First-principles data

[r²SCAN+rVV10 with HSE06 band edges] RbIO3(11-20) (R3m) contacted by Pd2Ge(11-21) (P-62m) (remark: this method failed a lab check: a barrier's change between two metals on one substrate): n-SBH = 0.72 eV, p-SBH = 2.87 eV
[DFT-r2SCAN] GaAs(110)/Hf3Si2 interface: areal energy density of the interface = 0.88 J/m²
[r²SCAN+rVV10] I-42d CuInTe2(001) on C2/m Al2O3(100): W_sep = 0.16 J/m², minimum distance across the interface d_min = 3.22 Å, interface dipole Δ = 0.01 eV
[HSE06 with r²SCAN's spin-orbit shift] vertical PtSTe/MoS2 heterostructure of monolayers: calculated band gap of MoS2 = 2.074 eV, calculated band gap of PtSTe = 1.230 eV
[r²SCAN+rVV10 with HSE06 band edges] SrCN2(01-12) (R-3m) contacted by NbRu(111) (P4/mmm) (remark: this method failed a lab check: a barrier's change between two metals on one substrate): n-SBH = 1.22 eV, p-SBH = 3.18 eV
[r²SCAN with HSE06 band edges] BeTe(001)/ZrGe2 interface (remark: this method failed a lab check: a barrier's change between two contacts on one III–V crystal; this method failed a lab check: a barrier's change between two nitrides or other such compounds on Si or Ge): n-SBH = 1.40 eV, p-SBH = 1.00 eV
[r²SCAN+rVV10] ML HfS2/Tl(0001): unrelaxed W_sep = 0.553 J/m², vertical separation dz at the interface = 2.939 Å, work function Φ of the contact = 3.585 eV, vacuum-level shift ΔE_vac upon sheet adsorption = 1.458 eV
[r²SCAN with HSE06 band edges] crystalline Mo3ZrN4 on amorphous Al2O3 with 4.5 O/nm² between them (remark: a learned potential made the glass; doubtful): p-SBH = 3.007 eV
[r²SCAN with HSE06 band edges] crystalline V3W on a ZrO2 substrate, interfacial oxygen 2 nm⁻² (remark: a learned potential made the glass; doubtful): p-SBH = 4.033 eV
[DFT-r2SCAN] InGaP2(110)/BaSi interface: areal energy density of the interface = -0.33 J/m²
[r²SCAN+rVV10 with HSE06 band edges] vertical GaGeTe/ZrNCl heterostructure of monolayers: CBM of GaGeTe relative to ZrNCl = 0.829 eV
[r²SCAN+rVV10] film of RuAl(110) (Pm-3m) on PbTiO3(100) (P4mm): minimum distance across the interface d_min = 1.93 Å, interface dipole Δ = 0.71 eV
[r²SCAN with HSE06 band edges] WSi2 on Si(110), with segregated Al (remark: this method failed its lab check): n-SBH = 0.58 eV, p-SBH = 0.54 eV
[r²SCAN+rVV10] TiN(001)/Sc2Si2O7(111) (remark: this method failed a lab check: a work of adhesion's change between two substrates): W_sep = 1.01 J/m², interfacial work of adhesion (bounded above by 2γ of the metal) = 1.01 J/m², contact angle θ = 116 °
[r²SCAN+rVV10] film of Bi2TeO5(100) (Aem2) on SnF4(001) (I4/mmm): W_sep = 0.25 J/m², minimum distance across the interface d_min = 2.98 Å, interface dipole Δ = -1.55 eV
[r²SCAN+rVV10] film of LaCuOS(102) (P4/nmm) on ZnAl2Te4(100) (I-4): W_sep = 0.28 J/m², minimum distance across the interface d_min = 2.79 Å, interface dipole Δ = -0.18 eV
[HSE06 + spin-orbit coupling] InAlAs (In content 6.25%)/In0.25Ga0.75As0.75P0.25 heterostructure, strained to GaAs (001): CBM of In0.25Ga0.75As0.75P0.25 relative to In0.0625Al0.9375As = -0.209 eV, VBM of In0.0625Al0.9375As relative to In0.25Ga0.75As0.75P0.25 = -0.485 eV, calculated band gap of In0.0625Al0.9375As = 1.923 eV, calculated band gap of In0.25Ga0.75As0.75P0.25 = 1.229 eV
[r²SCAN with HSE06 band edges] SiGe(100)/NbNi3 interface (remark: this method failed its lab check): n-SBH = 0.76 eV, p-SBH = 0.28 eV
[r²SCAN+rVV10] film of Re(10-11) (P63/mmc) on MgTiO3(01-12) (R-3) (remark: this method failed a lab check: work of separation): W_sep = 2.19 J/m²
[r²SCAN+rVV10] film of Os(10-10) (P63/mmc) on Na2PtO2(011) (Immm) (remark: this method failed a lab check: work of separation): W_sep = 0.93 J/m²
[r²SCAN+rVV10] film of W2C(010) (Pbcn) on Fe3C(010) (Pnma): W_sep = 5.43 J/m², minimum distance across the interface d_min = 1.94 Å, V_CPD = 0.15 eV
[r²SCAN+rVV10] film of CdZnTe2(100) (P-4m2) [zincblende (110)] on CsPbF3(100) (Pm-3m): W_sep = 0.23 J/m², minimum distance across the interface d_min = 2.14 Å, interface dipole Δ = 1.10 eV
[r²SCAN+rVV10 with HSE06 band edges] F-43m NiMnSb(100) on Amm2 BaTiO3(100) (remark: this method failed a lab check: a barrier's change between two metals on one substrate): n-SBH = 0.79 eV, p-SBH = 2.72 eV
[r²SCAN+rVV10 with HSE06 band edges] CaS(100) (Fm-3m)/TaBO4(110) (I41/amd) heterostructure: VBM of CaS relative to TaBO4 = 2.73 eV, CBM of CaS relative to TaBO4 = 0.83 eV
[r²SCAN with HSE06 band edges] ZnSe(001)/YSe interface (remark: this method failed its lab check): n-SBH = 0.60 eV, p-SBH = 1.69 eV
[DFT-r2SCAN] crystalline Ru3Pt on an Al2O3 substrate, interfacial oxygen 4.5 nm⁻² (remark: a learned potential made the glass): separated-electrode WF = 6.020 eV, rigid work of separation = 1.958 J/m²
[r²SCAN+rVV10] film of Ga2O3(0001) (R-3c) on ML MoSe2 (remark: an idealized interface; this method failed its lab check): inverse interface capacitance with both electronic and lattice screening = 3.0 m²/F, relaxed-ion interfacial contribution to the equivalent oxide thickness = 1.0 Å
[r²SCAN+rVV10] Ag(001)/YF3(010): film–substrate separation = 2.55 Å
[DFT-r2SCAN] largely disordered Ni3Cd on an Al2O3 substrate, interfacial oxygen 2 nm⁻² (remark: a learned potential made the glass; this method failed its lab check): metal gate effective work function = 4.449 eV
[DFT-r2SCAN] InAlAs2(110)/TaSi2 interface: areal energy density of the interface = 1.69 J/m²
[r²SCAN with HSE06 band edges] Cd2SeTe(001)/Ag interface (remark: this method failed a lab check: a barrier's change between two contacts on one III–V crystal; this method failed a lab check: a barrier's change between two nitrides or other such compounds on Si or Ge): n-SBH = 0.09 eV, p-SBH = 1.01 eV
[HSE06 + spin-orbit coupling] HgCdS (Hg content 37.5%)/HgMgS (Hg content 68.75%) heterostructure, strained to InP (001): CBM of Hg0.6875Mg0.3125S relative to Hg0.375Cd0.625S = -0.016 eV, VBM of Hg0.375Cd0.625S relative to Hg0.6875Mg0.3125S = -0.054 eV, calculated band gap of Hg0.375Cd0.625S = 1.370 eV, calculated band gap of Hg0.6875Mg0.3125S = 1.300 eV